{"formula": "osmium thallium chloride OsTlCl6", "sg": "R-3m", "case": "neutral Tl-site vacancy, relative to the pure elements, supercell of 32 atoms", "xc": "DFT (r2SCAN)", "energy of formation [eV]": 3.25}
{"formula": "Ti10Si7", "sg": "P-31m", "case": "neutral Ti vacancy (site 2 of 3), 34-atom cell, Si-rich", "xc": "MACE-MPA-0 (machine-learned potential)", "energy of formation [eV]": 1.72}
{"formula": "In2Al3PAs4", "sg": "R3m", "case": "neutral As-site vacancy (next to 4 In), relative to the pure elements, supercell of 40 atoms", "xc": "MACE-MPA-0 (machine-learned potential)", "energy of formation [eV]": 1.34}
{"formula": "intermetallic Nb2V3Al", "sg": "R-3m", "case": "neutral Nb-site vacancy, relative to the pure elements, supercell of 24 atoms", "xc": "DFT (r2SCAN)", "energy of formation [eV]": 4.28}
{"formula": "iron germanide Fe3Ge", "sg": "Pm-3n", "case": "neutral antisite Fe on the Ge sublattice, Ge-rich limit, 32-atom supercell", "xc": "DFT (r2SCAN)", "energy of formation [eV]": 0.92}
{"formula": "CaYRhPd", "sg": "F-43m", "case": "neutral Pd vacancy, 32-atom cell, from the pure elements", "xc": "DFT (r2SCAN)", "energy of formation [eV]": 1.40}
{"formula": "zirconium tantalum niobium nitride ZrTaNb4N6", "sg": "P3m1", "case": "neutral Nb-site vacancy (site 3 of 4), relative to the pure elements, supercell of 48 atoms", "xc": "PET-OMat-S (machine-learned potential)", "energy of formation [eV]": 1.60}
{"formula": "RuRh4", "sg": "C2/m", "case": "neutral O interstitial, 30-atom cell, Rh-rich", "xc": "N12", "remark": "doubtful: it includes the strain energy of another functional's geometry", "energy of formation [eV]": 1.23}
{"formula": "W4MoS7Se3", "sg": "Cm", "case": "neutral W interstitial, 30-atom cell, from the pure elements", "xc": "rVV10", "energy of formation [eV]": 4.28}
{"formula": "intermetallic Pt2Au13", "sg": "P-1", "case": "neutral Pt self-interstitial, Pt-rich limit, 30-atom supercell", "xc": "hybrid DFT (HSE06)", "remark": "doubtful: it includes the strain energy of another functional's geometry", "energy of formation [eV]": 4.02}
{"formula": "V3Ag2SbS6", "sg": "P-62m", "case": "neutral vanadium-site vacancy, relative to the pure elements, supercell of 36 atoms", "xc": "hybrid DFT (HSE06)", "remark": "doubtful: it includes the strain energy of another functional's geometry", "energy of formation [eV]": 5.25}
{"formula": "VMoNbS6", "case": "neutral S vacancy (next to 2 Mo and 1 V) in a sheet, 27-atom cell, from the pure elements", "xc": "DFT-PBEsol", "energy of formation [eV]": 2.69}
{"formula": "cadmium tin chloride CdSnCl6", "sg": "R-3", "case": "neutral Sn self-interstitial, relative to the pure elements, supercell of 32 atoms", "xc": "DFT (r2SCAN)", "energy of formation [eV]": 0.50}
{"formula": "SnGe10Si", "sg": "Cm", "case": "neutral Si self-interstitial, relative to the pure elements, supercell of 36 atoms", "xc": "DFT-PBEsol", "remark": "doubtful", "energy of formation [eV]": 2.46}
{"formula": "Ge3PO4F3", "sg": "P1", "case": "neutral O-site vacancy (site 2 of 4), relative to the pure elements, supercell of 33 atoms", "xc": "PBEsol+D3(BJ)", "remark": "doubtful: it includes the strain energy of another functional's geometry", "energy of formation [eV]": 4.13}
{"formula": "intermetallic CaPt4Au8", "sg": "C2/m", "case": "neutral Au self-interstitial, relative to the pure elements, supercell of 26 atoms", "xc": "r2SCAN+SOC", "remark": "doubtful: it includes the strain energy of another functional's geometry", "energy of formation [eV]": 1.31}
{"formula": "intermetallic CoAg3Al3", "sg": "R3m", "case": "neutral Ag-site vacancy (site 1 of 3), relative to the pure elements, supercell of 28 atoms", "xc": "PET-OMat-S (machine-learned potential)", "energy of formation [eV]": 0.75}
{"formula": "intermetallic CaCuSn", "sg": "Pnma", "case": "neutral Ca self-interstitial, relative to the pure elements, supercell of 24 atoms", "xc": "OFR2", "remark": "doubtful: it includes the strain energy of another functional's geometry", "energy of formation [eV]": 2.38}
{"formula": "MgZnSiO4", "sg": "C2/m", "case": "neutral Si-site vacancy, relative to the pure elements, supercell of 28 atoms", "xc": "PET-OMat-S (machine-learned potential)", "energy of formation [eV]": 12.78}
{"formula": "intermetallic Ca2ZnGa7", "sg": "P-4m2", "case": "neutral interstitial C atom, relative to the pure elements, supercell of 30 atoms", "xc": "DFT (r2SCAN)", "energy of formation [eV]": 2.71}
{"formula": "zirconium titanium nitride ZrTi2N", "sg": "Cmmm", "case": "neutral Ti-site vacancy, relative to the pure elements, supercell of 36 atoms", "xc": "MACE-MPA-0 (machine-learned potential)", "energy of formation [eV]": 3.00}
{"formula": "intermetallic La5Ga4Al", "sg": "P4/mmm", "case": "neutral Ga-site vacancy (site 1 of 2), relative to the pure elements, supercell of 40 atoms", "xc": "hybrid DFT (HSE06)", "remark": "doubtful: it includes the strain energy of another functional's geometry", "energy of formation [eV]": 1.42}
{"formula": "CdGa2O4", "sg": "P-42m", "case": "neutral Cd vacancy, 28-atom cell, from the pure elements", "xc": "MACE-MPA-0 (machine-learned potential)", "energy of formation [eV]": 4.59}
{"formula": "zirconium tantalum nitride ZrTa2N4", "sg": "Cmcm", "case": "neutral N-site vacancy (next to 2 Ta and 2 Zr), relative to the pure elements, supercell of 42 atoms", "xc": "PET-OMAD-S (machine-learned potential)", "energy of formation [eV]": 3.13}